Computed values

gas-phase reaction SiH3N(C(CH3)(NCH3))(CH3) → SiHN(C(CH3)(NCH3))(CH3) + H2 by rev-vdW-DF2//PBE0-D3(BJ) (remark: not checked against measurements) -> reaction enthalpy ΔrH at T = 298 K 93.6 kJ/mol
reactant complex of the gas-phase ligand exchange Rh(Me-amd)(CO)2 + BH3 → RhH(CO)2 + BH2N(C(CH3)(NCH3))(CH3), singlet; Me-amd: N,N'-dimethylacetamidinate by ωB97X-D3(BJ) -> boron–nitrogen distance for the bond that the reaction forms 1.64 angstrom, B-N Mayer bond order (bond formed by the reaction) 0.67
reaction Ru(CH2CHCHCH2)(PhEt)* + O* → Ru(PhEt)* + CH2CHCHCH2O* on Ru(0001), PhEt: ethylbenzene by optB88-vdW//rev-vdW-DF2 (remark: the same calculation in rev-vdW-DF2 missed its lab check; only an estimate, as no saddle converged) -> barrier height from the separately adsorbed reactants 2.00 eV
a-InGaZnO4 (cooling rate 270 K/ps), H atom (of a hydroxyl; nearest O at 0.968 and 2.73 Å; its O has Ga at 1.93 Å (which has 4 O), Zn at 2.00 Å (4 O), Ga at 2.29 Å (5 O)) at interstitial H (charge +1; as a hydroxyl; nearest metals Ga at 2.5 Å, Zn at 2.5 Å, Ga at 2.7 Å, Ga at 3.4 Å and In at 3.4 Å) by HSE06 on r2SCAN geometries (remark: such values missed their lab check, which had only other elements; a learned potential made the glass) -> C_Q(²H) 0.297 MHz, asymmetry parameter η of the electric field gradient tensor 0.03
a-Al2O3 (7.2 OH/nm²), reaction SiCl4 → SiCl3* + Cl*, surface cell area 1.11 nm², p = 10 Pa by transition-state theory on rev-vdW-DF2//r2SCAN+rVV10 (remark: this method missed its lab check on sticking probabilities; a higher saddle may lie on the way; includes a surface proton's move; one patch of a glass that a learned potential made; other bonds change too; the slab has a lower form; with estimated vibrations) -> log10 of the first-order rate constant for reaction of the adsorbed species, in s⁻¹, at 250 °C 10.7
gas-phase dissociation n-C3F7OCF=CF2 → CF3CF2CFOCFCF2 + F, parent molecule: perfluoro(propyl vinyl ether) by r2SCAN-D4//ωB97X-D3(BJ) (remark: not checked against measurements) -> bond dissociation energy (BDE) at 0 K 5.02 eV
β-silicon nitride [P63/m, #176], Zr-for-Si substitution, charge -1, spin 1/2, about Cs symmetry, nucleus: Si with 4 N at 1.67 to 1.76 Å, 2.93 Å from the atom with the most spin, mean of 2 alike by DD-PBE0 on HSE06 geometries -> atomic spin population (Voronoi partitioning) 0.075 electrons
adsorbed CO2 on bare Ni(111), non-dissociative adsorption, θ = 1.20 nm⁻² by r2SCAN+rVV10 -> min. d(C–Ni), adsorbate C to surface Ni 1.86 angstrom, min. d(O–Ni), adsorbate O to surface Ni 2.10 angstrom, largest C-O bond length change upon adsorption 0.141 angstrom